Q: What does PBE give for ordered CdS0.75Se0.25 (P-43m)?
A: The lattice constant a is 5.982 Å.

Q: What does PBE give for Nb3B2 (P4/mbm)?
A: The lattice constant a is 6.212 Å, the lattice constant c is 3.298 Å, the density is 7.839 g/cm³, the mean distance to the nearest neighbour is 2.230 Å and the shortest distance between two atoms is 1.852 Å.
Experimentally, Nb3B2 (P4/mbm) has a = 6.185, c = 3.28 Å (tetragonal) and a density of 7.906 g/cm³ (X-ray density).